Computed values

Calculations on RbLi2FeO3 [Cmcm] with PBE+U yield a cell length a of 8.856 angstrom, a unit-cell parameter b of 6.755 angstrom and a lattice constant c of 6.140 angstrom. Calculations on SrZrAs2 [R-3m] with PBE yield a formation energy of -1.17 eV/atom. With PBE+D3(BJ), we obtain for SbB5N6 [P-6m2, hexagonal] a calculated density of 3.265 g cm⁻³, a nearest-neighbor distance averaged over all atoms of 1.645 angstrom, a cell length a of 2.848 angstrom, a lattice constant c of 18.81 angstrom and a Sb-site bond length averaged over the 3 nearest neighbours of 1.644 angstrom. Calculations on A15 Cr3Pt [Pm-3n, cubic] (input geometry: Pm-3n) with vdW-DF-C09 yield a density of states within about 0.2 eV of the Fermi energy of 1.474 states/eV per atom. With PBE, we obtain for C (carbon) [Fd-3m, cubic] a νH of 0.073, a Vickers hardness predicted by an empirical model of 78.28 GPa, a longitudinal wave speed cL in a polycrystal of 17.93 km s⁻¹, a transverse acoustic velocity vT in polycrystalline form of 12.17 km s⁻¹ and a Debye temperature (elastic) of 2212 K. In experiments on C (Fd-3m), the Poisson's ratio is 0.07 (diamond, 298 K), the Vickers hardness is 10000 kgf/mm² (diamond, natural), the longitudinal speed of sound is 18 km/s (diamond, 293 K), the transverse speed of sound is 12.304 km/s (cubic, 0 K) and the Debye temperature is 2230 K (diamond, low-temperature value). Calculations on Hf4Ti4Si5 [Cmmm, orthorhombic] (biaxially strained by +3% in the (001) plane) with MACE-MPA-0 (machine-learned potential) (remark: doubtful: it relaxed to a cell whose proportions differ from the given one's by over 8%) yield a strain energy of 6.637 meV/atom and an average in-plane stress (σxx + σyy)/2 (tensile > 0) of 2.119 GPa. Calculations on W2MoO9 [Cmmm] (+2.4% uniaxial strain along [010], other dimensions held) with PBEsol (remark: doubtful: the gap is so narrow that the bands may be inverted) yield a directional harmonic mean hole mass ⟨1/mh*⟩⁻¹ of 1.866 mₑ. Calculations on SrZrO3 (strontium zirconate) [Imma, orthorhombic] (biaxially strained by -2.4% in the (001) plane) with PBE yield a maximum distance from Zr to its first-shell neighbors of 2.096 angstrom and an out-of-plane strain ε⊥ for the (001) orientation of 1.534 %.